First-principles data

[r2SCAN meta-GGA] Al1 O12 Rb2 Te3 in R-3m: ΔH_f = -1.5 eV per atom
[r2SCAN meta-GGA] Au4 Ba2 Sb1 Sn3 in P-4m2: computed band gap including spin-orbit coupling = 0.00 eV
[r2SCAN meta-GGA] As1 Hf3 in C2/c: number of electrons in occupied 5d states per Hf atom = 3.1, DOS-weighted average of E − E_F over occupied Hf 5d states = -1.93 eV, number of electrons in occupied 4s states per As atom = 1.4, DOS-weighted average of E − E_F over occupied As 4s states = -12.34 eV, number of electrons in occupied 4p states per As atom = 3.7, DOS-weighted average of E − E_F over occupied As 4p states = -4.54 eV
[r2SCAN+rVV10] LiPbVO4 in P21/m: electron effective mass along b = 1.2 m₀, [101]-direction electron mass = 1.6 m₀, effective mass m_n* for electrons 19° away from [10−1] = 35 m₀
[r2SCAN+U] CdFe(SO4)2 in C2/m: electron effective mass m* = 0.56 m₀
[r2SCAN meta-GGA] Au5 Fe1 in P-62m: Fe 3d partial density of states at the Fermi level per eV per Fe atom = 0.80, Au 5d partial density of states at the Fermi level per eV per Au atom = 0.082
[r2SCAN meta-GGA] Ga2 Rh1 in Pnma: V/N = 15 Å^3/atom
[r2SCAN+rVV10] Ag5 Br8 Na1 in I-4: V/N = 25 Å^3/atom